First-principles data

Q: What does r2SCAN give for an O vacancy near the interface of SiO2 on Si0.5Ge0.5(001) strained to Si (0.4 Å into the amorphous SiO2 from interface 1, at a site bonded to 2 Si, Fermi level at the VBM of Si0.5Ge0.5, against O2 molecules) (remark: one site in one model; not checked against measurements)?
A: The defect formation energy in charge state +2 is 8.51 eV, the defect formation energy in charge state +1 is 8.15 eV and the defect formation energy in charge state 0 is 5.03 eV.

Q: What does HSE06 on r²SCAN geometries give for a Zn atom (bonded to 4 O; 3.53 Å from the defect) at interstitial H (charge -1; as H on metal; nearest metals In at 1.9 Å, In at 2.0 Å, In at 3.0 Å, Zn at 3.5 Å and Zn at 3.6 Å) in amorphous In-Ga-Zn-O (In:Ga:Zn = 2:1:3) (remark: such values missed their lab check; a learned potential made the glass; usually not the lowest form at this charge; includes a lasting rearrangement of the glass)?
A: The nuclear quadrupole coupling constant C_Q of ⁶⁷Zn is 27.9 MHz.